| formula | space group | system | method | remark | result |
|---|---|---|---|---|---|
| low quartz (SiO₂) | - | Au(Si) defect, μ_tot(q = 0) = 1 μB, μ_tot(q = -1) = 0 μB | hybrid DFT (HSE06) | such values missed their lab check | Franck–Condon relaxation energy in charge state 0 after a vertical transition from charge state -1 0.94 eV; Huang–Rhys factor S for relaxation in charge state 0 from the geometry of charge state -1 25; effective vibrational quantum ħΩ at charge 0 along the generalized coordinate Q between charge states 0 and -1 28 meV; Franck–Condon relaxation energy in charge state -1 after a vertical transition from charge state 0 1.01 eV; Huang–Rhys factor S for relaxation in charge state -1 from the geometry of charge state 0 25; effective vibrational quantum ħΩ at charge -1 along the generalized coordinate Q between charge states 0 and -1 30 meV |
| m-HfO₂ | - | Se(O) defect, O site type: 3 × Hf at mean 2.08 Å, spin polarization 0 μB at q = 0 and 1 μB at q = -1 | DFT (r2SCAN) | one charge would lose its carrier to a band; from an extrapolated curve; such values missed their lab check | Franck–Condon relaxation energy in charge state -1 after a vertical transition from charge state 0 0.59 eV; Huang–Rhys factor S for relaxation in charge state -1 from the geometry of charge state 0 18 |
| HfSiO4 | I41/amd | vacancy of Si, net spin 1 μB at charge -3 and 0 μB at charge -4, in a metastable form at charge -3 | hybrid DFT (HSE06) | one charge is never the lowest (negative U); an unsure charge correction; such values missed their lab check | Franck–Condon relaxation energy in charge state -3 after a vertical transition from charge state -4 0.96 eV; Huang–Rhys factor S for relaxation in charge state -3 from the geometry of charge state -4 30; effective vibrational quantum ħΩ at charge -3 along the generalized coordinate Q between charge states -3 and -4 25 meV; Franck–Condon relaxation energy in charge state -4 after a vertical transition from charge state -3 1.49 eV; Huang–Rhys factor S for relaxation in charge state -4 from the geometry of charge state -3 42; effective vibrational quantum ħΩ at charge -4 along the generalized coordinate Q between charge states -3 and -4 30 meV |
| 4H-SiC | P63mc | Ti on Si's site next to a vacancy of C, on the hexagonal site of C and the quasi-cubic site of Si, net spin 0 μB at charge 0 and 1 μB at charge -1 | DFT (r2SCAN) | the spin is unsure; a lower electronic state was found; such values missed their lab check | Franck–Condon relaxation energy in charge state 0 after a vertical transition from charge state -1 0.43 eV; Huang–Rhys factor S for relaxation in charge state 0 from the geometry of charge state -1 8.7; effective vibrational quantum ħΩ at charge 0 along the generalized coordinate Q between charge states 0 and -1 43 meV; Franck–Condon relaxation energy in charge state -1 after a vertical transition from charge state 0 0.44 eV; Huang–Rhys factor S for relaxation in charge state -1 from the geometry of charge state 0 8.6; effective vibrational quantum ħΩ at charge -1 along the generalized coordinate Q between charge states 0 and -1 45 meV |
| diamond cubic Si | Fd-3m | interstitial Ge, net spin 1 μB at charge +1 and 0 μB at charge 0, in a metastable form at charge +1 | DD-r2SCAN | one charge is never the lowest (negative U); such values missed their lab check | Franck–Condon relaxation energy in charge state +1 after a vertical transition from charge state 0 0.26 eV; Franck–Condon relaxation energy in charge state 0 after a vertical transition from charge state +1 0.32 eV |
| wurtzite GaN | - | (Hᵢ–V(Ga)) defect complex, μ_tot(q = -1) = 1 μB, μ_tot(q = -2) = 0 μB | DFT (r2SCAN) | such values missed their lab check | Franck–Condon relaxation energy in charge state -1 after a vertical transition from charge state -2 0.34 eV; Huang–Rhys factor S for relaxation in charge state -1 from the geometry of charge state -2 7.8; effective vibrational quantum ħΩ at charge -1 along the generalized coordinate Q between charge states -1 and -2 31 meV; Franck–Condon relaxation energy in charge state -2 after a vertical transition from charge state -1 0.50 eV; Huang–Rhys factor S for relaxation in charge state -2 from the geometry of charge state -1 11; effective vibrational quantum ħΩ at charge -2 along the generalized coordinate Q between charge states -1 and -2 38 meV |
| alpha-Al₂O₃ | R-3c | Rh(Al) defect, μ_tot(q = +2) = 2 μB, μ_tot(q = +1) = 1 μB | HISS | such values missed their lab check | Franck–Condon relaxation energy in charge state +2 after a vertical transition from charge state +1 1.00 eV; Huang–Rhys factor S for relaxation in charge state +2 from the geometry of charge state +1 13; effective vibrational quantum ħΩ at charge +2 along the generalized coordinate Q between charge states +2 and +1 68 meV; Franck–Condon relaxation energy in charge state +1 after a vertical transition from charge state +2 1.07 eV; Huang–Rhys factor S for relaxation in charge state +1 from the geometry of charge state +2 14; effective vibrational quantum ħΩ at charge +1 along the generalized coordinate Q between charge states +2 and +1 68 meV |
| ZnGaInO₄ | P2/m | N(O) defect, ordered-cation model, O site with local environment Ga×2, Zn×2, mean 2.03 Å, N↑ − N↓ equivalent to 1 μB at q = 0 and 0 μB at q = -1 | DFT (r2SCAN) | such values missed their lab check | Franck–Condon relaxation energy in charge state 0 after a vertical transition from charge state -1 0.79 eV; Huang–Rhys factor S for relaxation in charge state 0 from the geometry of charge state -1 27; effective vibrational quantum ħΩ at charge 0 along the generalized coordinate Q between charge states 0 and -1 23 meV; Franck–Condon relaxation energy in charge state -1 after a vertical transition from charge state 0 0.99 eV; Huang–Rhys factor S for relaxation in charge state -1 from the geometry of charge state 0 29; effective vibrational quantum ħΩ at charge -1 along the generalized coordinate Q between charge states 0 and -1 28 meV |
| HfZrO4 | Pc | Mg on Hf's site, net spin 1 μB at charge -1 and 0 μB at charge -2 | DD-r2SCAN | one charge is never the lowest (negative U); from an extrapolated curve; such values missed their lab check | Franck–Condon relaxation energy in charge state -1 after a vertical transition from charge state -2 1.36 eV; Huang–Rhys factor S for relaxation in charge state -1 from the geometry of charge state -2 36 |
| beta-Si₃N₄ | - | Irᵢ defect, net spin moment: 1 μB for charge -2, 0 μB for charge -3, metastable defect configuration for charge -3 | hybrid DFT (HSE06) | one charge is never the lowest (negative U); such values missed their lab check | Franck–Condon relaxation energy in charge state -2 after a vertical transition from charge state -3 0.68 eV; Huang–Rhys factor S for relaxation in charge state -2 from the geometry of charge state -3 9.5; effective vibrational quantum ħΩ at charge -2 along the generalized coordinate Q between charge states -2 and -3 61 meV; Franck–Condon relaxation energy in charge state -3 after a vertical transition from charge state -2 0.75 eV; Huang–Rhys factor S for relaxation in charge state -3 from the geometry of charge state -2 9.7; effective vibrational quantum ħΩ at charge -3 along the generalized coordinate Q between charge states -2 and -3 67 meV |
| beta-Ga2O3 | C2/m | As on O's site, on the O site with 4 Ga neighbours at a mean 2.01 Å, net spin 0 μB at charge +3 and 1 μB at charge +2, in a metastable form at charge +2 | HISS | it has rearranged away from the named sites; one charge is never the lowest (negative U); such values missed their lab check | Franck–Condon relaxation energy in charge state +3 after a vertical transition from charge state +2 2.15 eV; Huang–Rhys factor S for relaxation in charge state +3 from the geometry of charge state +2 61; effective vibrational quantum ħΩ at charge +3 along the generalized coordinate Q between charge states +3 and +2 32 meV; effective vibrational quantum ħΩ at charge +2 along the generalized coordinate Q between charge states +3 and +2 35 meV |
| monoclinic ZrO2 | P21/c | W on Zr's site, net spin 1 μB at charge +1 and 2 μB at charge 0 | DD-r2SCAN | such values missed their lab check | Franck–Condon relaxation energy in charge state +1 after a vertical transition from charge state 0 0.99 eV; Huang–Rhys factor S for relaxation in charge state +1 from the geometry of charge state 0 17; effective vibrational quantum ħΩ at charge +1 along the generalized coordinate Q between charge states +1 and 0 50 meV; Franck–Condon relaxation energy in charge state 0 after a vertical transition from charge state +1 1.02 eV; Huang–Rhys factor S for relaxation in charge state 0 from the geometry of charge state +1 19; effective vibrational quantum ħΩ at charge 0 along the generalized coordinate Q between charge states +1 and 0 48 meV |